Computed values

Task: estimate the GGA-PBEsol result for InPd₆Gd₂ (P3̄m1) (+0.75% [0001] uniaxial strain).
Answer: spin polarization near the Fermi level -3.49 %, max. atomic spin moment ms 6.973 μ_B, E_strain 0.283 meV atom⁻¹ and axial stress under uniaxial loading (tensile positive) 0.602 GPa

Q: What does HSE give for CrLi₂NaO₄ (I4̄2m)?
A: The computed Eg is 2.15 eV.

Q: What does GGA-PBEsol give for InTiSc₂O₆ (R3) (pressure: 4 GPa)?
A: The magnetic moment is 0.10 μB/atom.

Task: estimate the LDA result for NiPt₄RuSi₄ (Amm2) (same cell size and shape as RuPt₄NiGe₄).
Answer: DOS within ~0.2 eV of EF 0.510 states/eV per atom